r2SCAN+rVV10 predicts that cubic TbHg(110) deposited on perovskite GdGaO3(100) (remark: this method failed a lab check: work of separation) has a work of separation of 2.04 J/m².
r2SCAN+rVV10 gives Ga(010) on C-ended WC(0001) (tungsten carbide structure) a work of separation of 3.60 J/m², a contact angle of 0 degrees and a spacing of 1.20 Å.
r2SCAN+rVV10 gives Ag(111)/TiSi2(001) (C54 type) a work of separation of 2.07 J/m², a work of adhesion (at most twice the metal's surface energy) of 2.07 J/m², a contact angle of 48 degrees and a spacing of 2.31 Å.
r2SCAN+rVV10 predicts that cubic Co2MnSi(110) deposited on cubic SiGe(110) (remark: this method failed a lab check: work of separation) has a work of separation of 3.31 J/m².
r2SCAN+rVV10 gives Im-3m W(110) on P63/mmc SrIn2P2(0001) (remark: this method failed a lab check: work of separation) a work of separation of 2.44 J/m².
r2SCAN+rVV10 gives hexagonal BaAgSb(11-20) deposited on orthorhombic RuAs2(101) a work of separation of 1.66 J/m², a shortest distance across of 2.53 Å and an interface dipole of -1.50 eV.
r2SCAN+rVV10 gives F-43m NbRuSb(110) on F-43m BeSe(110) a work of separation of 1.04 J/m², a shortest distance across of 2.41 Å and an interface dipole of -0.53 eV.
r2SCAN+rVV10 gives F-43m GaAs(111)B on Fddd RuAl2(001) a work of separation of 1.88 J/m², a shortest distance across of 2.54 Å and an interface dipole of 0.75 eV.
r2SCAN+rVV10 predicts that cubic Pd3Sn(110) deposited on cubic GaP(110) (remark: this method failed a lab check: work of separation) has a work of separation of 2.29 J/m².
r2SCAN+rVV10 gives CsCl-type LiTl(110) deposited on monoclinic NbTe2(20-1) a work of separation of 0.83 J/m², a shortest distance across of 2.71 Å and a contact potential of -1.26 eV.
r2SCAN+rVV10 predicts that layered LiNbO2(0001) deposited on hexagonal Ba4Ta2O9(0001) has a work of separation of 1.42 J/m², a shortest distance across of 1.84 Å and an interface dipole of 1.05 eV.
r2SCAN+rVV10 gives Pd(111) on TiO2(001) (anatase structure) (remark: this method failed a lab check: a work of adhesion's change between two substrates) a work of separation of 1.35 J/m², a work of adhesion (at most twice the metal's surface energy) of 1.35 J/m² and a contact angle of 107 degrees.
r2SCAN+rVV10 gives tetragonal YB4(100) deposited on cubic Fe(111) a work of separation of 3.25 J/m², a shortest distance across of 1.99 Å and a contact potential of -0.02 eV.
r2SCAN+rVV10 gives cubic AlP(110) deposited on cubic CdSe(110) a work of separation of 0.64 J/m², a shortest distance across of 2.27 Å and an interface dipole of 0.02 eV.
r2SCAN+rVV10 gives cubic ZnAl2O4(110) deposited on γ-AgI(110) a work of separation of 0.51 J/m², a shortest distance across of 2.17 Å and an interface dipole of 0.54 eV.
r2SCAN+rVV10 gives rhombohedral RbErO2(10-14) deposited on cubic Lu2O3(110) a work of separation of 1.43 J/m², a shortest distance across of 2.18 Å and an interface dipole of -1.14 eV.